Task: estimate the DFT-r2SCAN result for rhombohedral Gd6O12Pu (R-3).
Answer: electron density of states mass 24 m_e, effective density of conduction states at 300 K 2.9e+21 per cm³, distance to the next conduction band of its spin 0.01 eV, hole density of states mass 20 m_e, effective density of valence states at 300 K 2.2e+21 per cm³ and distance to the next valence band of its spin 0.45 eV

Task: estimate the DFT-r2SCAN result for CaBeCl4 (I41/amd).
Answer: electron density of states mass 11 m_e, effective density of conduction states at 300 K 8.6e+20 per cm³, distance to the next conduction band 0.00 eV, hole mass 3.0 m_e, hole density of states mass 4.4 m_e and effective density of valence states at 300 K 2.3e+20 per cm³

Task: estimate the r2SCAN+rVV10 result for triclinic selenium disulfide (P1).
Answer: electron density of states mass 3.7 m_e, effective density of conduction states at 300 K 1.8e+20 per cm³, distance to the next conduction band 0.45 eV, hole mass 1.6 m_e, hole density of states mass 2.2 m_e and effective density of valence states at 300 K 8.1e+19 per cm³

Q: What does r2SCAN+U give for ZnMn2F6 (Pnnm)?
A: The electron density of states mass is 0.53 m_e, the effective density of conduction states at 300 K is 9.7e+18 per cm³, the distance to the next conduction band of its spin is 1.85 eV, the hole mass is 17 m_e, the hole density of states mass is 13 m_e and the effective density of valence states at 300 K is 1.2e+21 per cm³.

Task: estimate the r2SCAN+U result for monoclinic magnesium manganite (P2_1).
Answer: electron density of states mass 2.5 m_e, effective density of conduction states at 300 K 1e+20 per cm³, distance to the next conduction band of its spin 0.34 eV, hole mass 4.8 m_e, hole density of states mass 8.7 m_e and effective density of valence states at 300 K 6.4e+20 per cm³

Task: estimate the r2SCAN+rVV10 result for monoclinic C6H10Ba2O12S2 (P2_1/m).
Answer: electron density of states mass 8.0 m_e, effective density of conduction states at 300 K 5.7e+20 per cm³, distance to the next conduction band 0.00 eV, hole mass 23 m_e, hole density of states mass 11 m_e and effective density of valence states at 300 K 9.2e+20 per cm³

Q: What does r2SCAN+rVV10 give for C16H17ClN2O3 (P-1)?
A: The electron density of states mass is 4.3 m_e, the effective density of conduction states at 300 K is 2.2e+20 per cm³, the distance to the next conduction band is 0.00 eV, the hole mass is 20 m_e, the hole density of states mass is 11 m_e and the effective density of valence states at 300 K is 9.4e+20 per cm³.

Q: What does DFT-r2SCAN give for orthorhombic N2OSrW (Pmc2_1)?
A: The electron density of states mass is 0.73 m_e, the effective density of conduction states at 300 K is 1.6e+19 per cm³, the distance to the next conduction band is 0.61 eV, the hole mass is 1.3 m_e, the hole density of states mass is 3.5 m_e and the effective density of valence states at 300 K is 1.6e+20 per cm³.

Q: What does DFT-r2SCAN give for trigonal GaInO6Te (P-31c)?
A: The electron density of states mass is 0.25 m_e, the effective density of conduction states at 300 K is 3.2e+18 per cm³, the distance to the next conduction band is 2.19 eV, the hole mass is 6.7 m_e, the hole density of states mass is 18 m_e and the effective density of valence states at 300 K is 2e+21 per cm³.

Task: estimate the r2SCAN+rVV10 result for orthorhombic Ba3S2Te (Immm).
Answer: electron density of states mass 0.89 m_e, effective density of conduction states at 300 K 2.1e+19 per cm³, distance to the next conduction band 0.41 eV, hole mass 0.74 m_e, hole density of states mass 0.87 m_e and effective density of valence states at 300 K 2.1e+19 per cm³

Task: estimate the DFT-r2SCAN result for orthorhombic Al10Ge2O19 (Cmc2_1).
Answer: electron density of states mass 0.74 m_e, effective density of conduction states at 300 K 1.6e+19 per cm³, distance to the next conduction band 1.12 eV, hole mass 8.3 m_e, hole density of states mass 8.4 m_e and effective density of valence states at 300 K 6.1e+20 per cm³

Task: estimate the DFT-r2SCAN result for rhombohedral AcBi2O6Y (R3).
Answer: electron density of states mass 2.4 m_e, effective density of conduction states at 300 K 9.3e+19 per cm³, distance to the next conduction band 0.40 eV, hole mass 2.9 m_e, hole density of states mass 9.7 m_e and effective density of valence states at 300 K 7.5e+20 per cm³